DFT results

PET-MAD-S 1.6 (machine-learned potential) run on rhombohedral Sn3GeC10 (No. 160) (remark: without LO-TO splitting) finished: highest phonon wavenumber at q = 0 (without LO–TO splitting) = 1223 cm⁻¹
HSE06 run on Ba6IrO (P-31m) (remark: without LO-TO splitting) finished: highest phonon wavenumber at q = 0 (without LO–TO splitting) = 187 cm⁻¹
PBEsol run on tetragonal FeRh2Al3 (No. 123) (remark: without LO-TO splitting) finished: highest phonon wavenumber at q = 0 (without LO–TO splitting) = 396 cm⁻¹
PBEsol run on tetragonal NbCoNO (No. 129) (remark: without LO-TO splitting) finished: highest phonon wavenumber at q = 0 (without LO–TO splitting) = 687 cm⁻¹
PET-OMAD-S (machine-learned potential) run on tetragonal Cd4ZnSeTe4 (No. 119) (remark: without LO-TO splitting) finished: highest phonon wavenumber at q = 0 (without LO–TO splitting) = 185 cm⁻¹
PET-MAD-S 1.6 (machine-learned potential) run on Au2AlGaSSe3 (P1) (remark: without LO-TO splitting) finished: highest phonon wavenumber at q = 0 (without LO–TO splitting) = 393 cm⁻¹
PBEsol run on tetragonal MgFePd6 (No. 123) (remark: without LO-TO splitting) finished: highest phonon wavenumber at q = 0 (without LO–TO splitting) = 269 cm⁻¹
PET-OMat-S (machine-learned potential) run on cubic ZrIr3B (No. 221) (remark: without LO-TO splitting) finished: highest phonon wavenumber at q = 0 (without LO–TO splitting) = 590 cm⁻¹